DFT results

Crystal  Space group  System  Functional  Result
PtPd2NiSi4  Pm  +2% uniaxial strain along [100]  PBEsol  atomic volume 14.1 Å³/atom
SrPbZrTiO6  P4mm  -1.5% uniaxial strain along [001]  HSE06  calculated Eg 3.34 eV
ordered Ge2.5Si0.5C  R3m  +1% biaxial strain in the (0001) plane  r2SCAN  DOS within ~0.2 eV of EF 0.078 states/eV per atom
Ag3Cr2NiO6  C2/m  -  PBE+U  atomic volume 12.4 Å³/atom